{"formula": "Hf3Cu2AgS8", "sg": "R-3m", "xc": "r²SCAN", "D(E) averaged from about 0.4 eV below to about 0.4 eV above E_F [states/eV per atom]": 0.301}
{"formula": "Y4Ir7Pb6", "sg": "Im-3m, cubic", "xc": "vdW-DF3-opt1", "D(E) averaged from about 0.4 eV below to about 0.4 eV above E_F [states/eV per atom]": 0.419}
{"formula": "Mg3HfTi2Ag6", "sg": "Cmmm, orthorhombic", "case": "ε_[100] = +2%, uniaxial", "xc": "AM05", "D(E) averaged from about 0.4 eV below to about 0.4 eV above E_F [states/eV per atom]": 0.768, "spin polarization near the Fermi level [%]": 4.43, "highest spin moment of any atom [μB]": 0.830}
{"formula": "Sn5SiGe6", "sg": "P3m1, trigonal", "case": "biaxial ε_∥ = -1%, (0001) plane", "xc": "r²SCAN", "D(E) averaged from about 0.4 eV below to about 0.4 eV above E_F [states/eV per atom]": 0.059, "elastic strain energy [meV atom⁻¹]": 2.643, "average in-plane stress (σ_xx + σ_yy)/2 (tensile > 0) [GPa]": -1.409}
{"formula": "Sr2PdGa3", "sg": "Fmmm", "xc": "PBEsol", "D(E) averaged from about 0.4 eV below to about 0.4 eV above E_F [states/eV per atom]": 0.674, "ΔE relative to P-6m2 [meV atom⁻¹]": 22.85}
{"formula": "CoNi5S8", "sg": "F-43m, cubic", "xc": "LDA", "D(E) averaged from about 0.4 eV below to about 0.4 eV above E_F [states/eV per atom]": 0.595}
{"formula": "Ca3W2N6", "sg": "I4/mmm, tetragonal", "case": "biaxial ε_∥ = +1%, (001) plane", "xc": "SCAN", "D(E) averaged from about 0.4 eV below to about 0.4 eV above E_F [states/eV per atom]": 0.079}
{"formula": "Ca3FeNb2O9", "sg": "P-3m1, trigonal", "xc": "optB86b-vdW", "D(E) averaged from about 0.4 eV below to about 0.4 eV above E_F [states/eV per atom]": 0.363, "spin polarization near the Fermi level [%]": -4.68, "highest spin moment of any atom [μB]": 2.014}
{"formula": "MoSeTe", "sg": "Pm, monoclinic", "case": "-1.5% (001) biaxial strain, out-of-plane dimension fixed", "xc": "rev-vdW-DF2", "D(E) averaged from about 0.4 eV below to about 0.4 eV above E_F [states/eV per atom]": 0.326, "elastic strain energy [meV atom⁻¹]": 6.382, "average in-plane stress (σ_xx + σ_yy)/2 (tensile > 0) [GPa]": -2.888}
{"formula": "Au6InGe", "sg": "Pmmm, orthorhombic", "xc": "r²SCAN", "D(E) averaged from about 0.4 eV below to about 0.4 eV above E_F [states/eV per atom]": 0.330, "total-energy difference E − E(ordered I4/mmm) [meV atom⁻¹]": 6.863}
{"formula": "La2Cu2O5", "sg": "P4_2/m, tetragonal", "xc": "BEEF-vdW", "D(E) averaged from about 0.4 eV below to about 0.4 eV above E_F [states/eV per atom]": 0.394}
{"formula": "CuWS4", "sg": "P2/c, monoclinic", "case": "at 6 GPa", "xc": "HISS+SOC", "D(E) averaged from about 0.4 eV below to about 0.4 eV above E_F [states/eV per atom]": 0.355}
{"formula": "Zr2CrMnCo2", "sg": "Cmcm", "xc": "r²SCAN", "remark": "doubtful: it relaxed to a cell whose proportions differ from the given one's by over 8%", "D(E) averaged from about 0.4 eV below to about 0.4 eV above E_F [states/eV per atom]": 0.752, "spin polarization near the Fermi level [%]": -8.56, "highest spin moment of any atom [μB]": 3.069}
{"formula": "MoIr3", "sg": "Cmcm", "xc": "r²SCAN", "D(E) averaged from about 0.4 eV below to about 0.4 eV above E_F [states/eV per atom]": 0.602}
{"formula": "MgRhF6", "sg": "P-3, trigonal", "xc": "PBEsol", "D(E) averaged from about 0.4 eV below to about 0.4 eV above E_F [states/eV per atom]": 0.944, "spin polarization near the Fermi level [%]": -16.25, "highest spin moment of any atom [μB]": 0.428}
{"formula": "VPt4S6Se4", "sg": "P3m1, trigonal", "xc": "r²SCAN+rVV10", "D(E) averaged from about 0.4 eV below to about 0.4 eV above E_F [states/eV per atom]": 0.254, "spin polarization near the Fermi level [%]": 55.96, "highest spin moment of any atom [μB]": 1.544}
{"formula": "murdochite-type Cu6PbO8", "case": "at 6 GPa", "xc": "rMS-RPBEl", "D(E) averaged from about 0.4 eV below to about 0.4 eV above E_F [states/eV per atom]": 0.420}
{"formula": "RbMoTeO6", "sg": "P-31c, trigonal", "xc": "PBEsol", "D(E) averaged from about 0.4 eV below to about 0.4 eV above E_F [states/eV per atom]": 0.170, "total-energy difference E − E(ordered P312) [meV atom⁻¹]": -0.008}
{"formula": "Ti2FeIr2PdZnGa", "sg": "I2_12_12_1, orthorhombic", "case": "+2.4% [100] uniaxial strain, lateral dimensions fixed", "xc": "HSE06", "D(E) averaged from about 0.4 eV below to about 0.4 eV above E_F [states/eV per atom]": 0.337, "spin polarization near the Fermi level [%]": 10.04, "highest spin moment of any atom [μB]": 2.696}
{"formula": "Ta5WSi8", "sg": "Amm2", "xc": "TASK", "D(E) averaged from about 0.4 eV below to about 0.4 eV above E_F [states/eV per atom]": 0.352}
{"formula": "CuGeSiP3", "sg": "Cm, monoclinic", "xc": "MS-B86bl", "D(E) averaged from about 0.4 eV below to about 0.4 eV above E_F [states/eV per atom]": 0.169}
{"formula": "Ba4Ru2SO7", "sg": "C2/m, monoclinic", "xc": "r²SCAN+rVV10", "D(E) averaged from about 0.4 eV below to about 0.4 eV above E_F [states/eV per atom]": 0.522}
{"formula": "Ag4ZnCdO8", "sg": "F-43m, cubic", "xc": "v2-sregTM", "remark": "doubtful: the cells may be in different spin or electronic states, so their differences needn't come from the stated change", "D(E) averaged from about 0.4 eV below to about 0.4 eV above E_F [states/eV per atom]": 0.931}
{"formula": "C10H12Cl2AgN4O2", "sg": "P-1", "xc": "optB86b-vdW", "remark": "doubtful: the average over energy may be far from the value at the Fermi level itself, and can even change the other way", "D(E) averaged from about 0.4 eV below to about 0.4 eV above E_F [states/eV per atom]": 0.088}
{"formula": "La4AsTe7", "sg": "P-4m2", "xc": "r²SCAN", "D(E) averaged from about 0.4 eV below to about 0.4 eV above E_F [states/eV per atom]": 0.178, "Hill shear modulus [GPa]": 29.54, "isotropic Young's modulus in the Voigt–Reuss–Hill (VRH) scheme [GPa]": 75.74, "elastic stiffness c11 [GPa]": 96.95, "elastic stiffness c12 [GPa]": 52.51, "elastic stiffness c13 [GPa]": 32.06}
{"formula": "La12NiAuIn4", "sg": "P-62m, hexagonal", "xc": "HSE06", "D(E) averaged from about 0.4 eV below to about 0.4 eV above E_F [states/eV per atom]": 0.945}
{"formula": "Ba2FeNbO6", "sg": "P4/mmm, tetragonal", "case": "ordering with P4/mmm symmetry, 33% of pairs unlike", "xc": "PBEsol", "D(E) averaged from about 0.4 eV below to about 0.4 eV above E_F [states/eV per atom]": 0.238, "spin polarization near the Fermi level [%]": -36.42, "highest spin moment of any atom [μB]": 3.271, "total-energy difference E − E(ordered Fm-3m) [meV atom⁻¹]": 4.146}
{"formula": "Ti6MoAl5", "sg": "Cmmm, orthorhombic", "xc": "r²SCAN+rVV10+SOC", "D(E) averaged from about 0.4 eV below to about 0.4 eV above E_F [states/eV per atom]": 0.809}
{"formula": "NbSe2", "sg": "P63/mmc", "xc": "GFN1-xTB (tight binding)", "D(E) averaged from about 0.4 eV below to about 0.4 eV above E_F [states/eV per atom]": 1.004}
{"formula": "Mn2IrRh2PtAl2", "sg": "P-4m2", "case": "P-4m2 order with 33% unlike pairs", "xc": "HSE06", "D(E) averaged from about 0.4 eV below to about 0.4 eV above E_F [states/eV per atom]": 0.135, "spin polarization near the Fermi level [%]": 17.40, "highest spin moment of any atom [μB]": 4.182}
{"formula": "Nb2VPt", "sg": "P4_2/mmc, tetragonal", "case": "magnetic moments reversed on every other (110) plane", "xc": "r²SCAN", "D(E) averaged from about 0.4 eV below to about 0.4 eV above E_F [states/eV per atom]": 1.001, "highest spin moment of any atom [μB]": 0.597}
{"formula": "TaWMo2Se8", "sg": "P-6m2, hexagonal", "xc": "GFN1-xTB (tight binding)", "remark": "doubtful: it relaxed to a cell whose proportions differ from the given one's by over 8%", "D(E) averaged from about 0.4 eV below to about 0.4 eV above E_F [states/eV per atom]": 0.367}